First-principles data

compound; space group; functional; result
K2PCl5; No. 107; r²SCAN+rVV10 shifted to the HSE06 gap; "refractive index at long wavelengths 1.86; electronic permittivity 3.45; refractive index at 589 nm 1.92; birefringence at long wavelengths 0.218; birefringence at 589 nm 0.265; Abbe number 18"
YPtAs; No. 194; r²SCAN; "plasma frequency 3.00 eV; rms Fermi velocity 5.39 ×10⁵ m/s; resistivity times mean free path 31.3 ×10⁻¹⁶ Ω m²; lowest plasma frequency 2.74 eV; highest plasma frequency 3.46 eV; resistivity times mean free path along best axis 20.6 ×10⁻¹⁶ Ω m²"
KSnSbTe3; No. 11; r²SCAN+rVV10; volume 36.3 Å³ per atom
Ni2RhSi2; C2/m; r²SCAN; "unscreened plasma energy of free electrons 3.11 eV; least unscreened plasma energy over polarisations 2.06 eV; lowest plasmon 21.57 eV; sunlight absorbed by an opaque piece 48 %; daylight through a 10 nm film 26 %; width of hyperbolic range 0.00 eV"
BaPdSn2; No. 166; r²SCAN; "absorption of a small sphere in water (400 to 700 nm) 17 μm²/μm³; absorption of a small sphere in water (700 to 1350 nm) 7.2 μm²/μm³"
Pd6PtZn5; No. 71; r²SCAN; mean interband ε2 from 800 to 2500 nm 31
K3Mg2F7; No. 139; HSE06; calculated band gap 9.01 eV
Fe(SO4)2; P1; r²SCAN+U; "energy above hull 102 meV/atom; density 2.82 g/cm³"